| formula | symmetry | case | method | remark | top zone-centre optical mode [cm-1] |
|---|---|---|---|---|---|
| Ti2N2O | I4/mmm | - | DFT (LDA) | without LO-TO splitting | 799 |
| CsBaP | P4/nmm | - | DFT-PBEsol | without LO-TO splitting | 202 |
| Nb5VMo2 | C2 | -4.5% uniaxial strain along [100] | DFT-r2SCAN | without LO-TO splitting | 258 |
| ordered Hg0.5Zn0.5S0.25Te0.75 | Pm | - | PET-OMat-S (machine-learned potential) | without LO-TO splitting | 221 |
| L10 FePt | - | - | DFT-r2SCAN | without LO-TO splitting | 238 |
| MgPd5 | P-62m | using the RuPd5 cell parameters | DFT-PBEsol | without LO-TO splitting | 286 |
| Sn7S5SeTe | R3m | - | DFT-r2SCAN | without LO-TO splitting | 222 |
| Ta7Ir | I4/mmm | - | DFT-HSE06 | without LO-TO splitting | 196 |
| LiZn2ScO4 | I-42m | on the lattice of LiZn2AlO4 | DFT-PBEsol | without LO-TO splitting | 635 |
| Hf4SnC2Se | P-6m2 | - | DFT-PBEsol | without LO-TO splitting | 596 |
| ordered Cd0.2Hg0.2Zn0.6S | R3m | - | PET-OMAD-S (machine-learned potential) | without LO-TO splitting | 340 |
| ordered Sr0.5Ca0.5Se3 | P-4 | - | PET-OMat-S (machine-learned potential) | without LO-TO splitting | 241 |
| ordered Zn0.2Hg0.8Se | I-4m2 | - | Stillinger-Weber (force field) | without LO-TO splitting | 301 |
| CsLi2BiBr6 | R-3 | (10-10) plane strained biaxially by -0.5% | DFT-r2SCAN | without LO-TO splitting | 247 |
| KNa2TlBrCl3 | Pm | -1.5% biaxial strain in the (001) plane | SevenNet-0 (machine-learned potential) | without LO-TO splitting | 158 |
| Mg2C3 | C2/m | uniaxially strained by +1.2% along [001] | DFT (LDA) | without LO-TO splitting | 1752 |
| TiSi5C6 | P3m1 | - | DFT-PBEsol | without LO-TO splitting | 898 |
| K2CdSnS4 | I-4 | - | DFT-PBEsol | without LO-TO splitting | 347 |
| Ba2Ca2SiGeSe8 | Pm | on the lattice of Ba2Ca2SiGeS8 | MACE-MPA-0 (machine-learned potential) | without LO-TO splitting | 448 |
| In3PAs2 | I-4m2 | - | DFT-PBEsol | without LO-TO splitting | 298 |
| ZrRuSe | F-43m | - | DFT-r2SCAN | without LO-TO splitting | 216 |
| CaMgPCl | R-3m | - | PET-OMAD-S+D3(BJ) (machine-learned potential) | without LO-TO splitting | 347 |
| Mg2ZrO4 | C2/m | - | DFT-PBEsol | without LO-TO splitting | 709 |
| Ca2PbBr6 | C2/m | - | r²SCAN+rVV10 | without LO-TO splitting | 231 |